At the HSE06 on r²SCAN geometries level, an O atom (bonded to 3 Ga; 2.68 Å from the defect) at an O vacancy holding two H (charge 0; as two H on metals; the missing O was bonded to 1 Ga and 3 Zn; nearest metals Zn at 2.0 Å, Ga at 2.2 Å, Zn at 2.3 Å, Zn at 2.3 Å and Ga at 3.3 Å) in amorphous Ga-Zn oxide (Ga:Zn = 1:2) (remark: such values missed their lab check; a learned potential made the glass) shows an oxygen-17 quadrupolar coupling C_Q of 5.95 MHz.
At the HSE06 (partly with r²SCAN force constants) + T-matrix and Boltzmann transport level, Ag_Al in 2H-aluminium nitride (charge +1, 3 unpaired electrons, no free-carrier scattering, 1e20 defects/cm³) (remark: the same calculation in r2SCAN missed its lab check on dopants that give free carriers; the defect's scattering is probably a little low; leaves out scattering by the defect's spin or reorientation; from a small supercell, whose images affect the defect strongly) shows an average phonon-defect scattering rate at 2 THz due to force-constant changes only of 0.59 ns⁻¹, an average phonon-defect scattering rate at 3 THz due to force-constant changes only of 3.6 ns⁻¹, an average phonon-defect scattering rate at 4 THz due to force-constant changes only of 15 ns⁻¹, an average phonon-defect scattering rate at 6 THz due to force-constant changes only of 200 ns⁻¹, an average phonon-defect scattering rate at 8 THz due to force-constant changes only of 110 ns⁻¹ and an average phonon-defect scattering rate at 12 THz due to force-constant changes only of 130 ns⁻¹.
According to HISS, C on Si's site next to Hf on Si's site in beta-Si3N4 [P63/m] (net spin 0 μB at charge 0 and 1 μB at charge -1) (remark: such values missed their lab check) has a structural relaxation energy of the q = 0 state from the atomic positions of the q = -1 state of 1.09 eV, a Huang–Rhys factor for lattice relaxation after the charge-state change -1 → 0, evaluated in charge state 0 of 18, an effective mode energy in charge state 0, one-dimensional 0/-1 configuration coordinate of 54 meV, a structural relaxation energy of the q = -1 state from the atomic positions of the q = 0 state of 0.85 eV, a Huang–Rhys factor for lattice relaxation after the charge-state change 0 → -1, evaluated in charge state -1 of 15 and an effective mode energy in charge state -1, one-dimensional 0/-1 configuration coordinate of 48 meV.
At the r²SCAN+rVV10 level, the removal of one surface atom as Ir(g) on initially clean Ir(100) after adsorption of 3.4 I atoms per nm² (1.18 nm² cell) (remark: not checked against measurements; an upper bound) shows a lowest removal energy found among the sites, with any ligands supplied by the surface of 8.01 eV.